{"compound": "monoclinic O2Zr", "space_group": "P21/c, #14", "system": "germanium-lanthanum pair (Ge_Zr–La_Zr), charge 0, spin 1/2, about C1 symmetry, nucleus: O with 3 Zr at 2.06 to 2.14 Å, 2.7 Å from the atom with the most spin", "method": "r²SCAN on HSE06 geometries", "remark": "a lower, rearranged state exists", "eQV_zz/h at the ¹⁷O nucleus [MHz]": -0.42, "spin-up minus spin-down electron count in the atom's Voronoi cell [electrons]": 0.025}
{"compound": "m-HfO2", "system": "fluorine-lutetium pair (F_O–Lu_Hf), charge +1, spin 1/2, on the O site with 3 Hf at a mean 2.08 Å, about C1 symmetry, nucleus: O with 3 Hf at 2.06 to 2.17 Å, 2.52 Å from the atom with the most spin", "method": "r²SCAN on HSE06 geometries", "eQV_zz/h at the ¹⁷O nucleus [MHz]": -3.10, "spin-up minus spin-down electron count in the atom's Voronoi cell [electrons]": 0.194}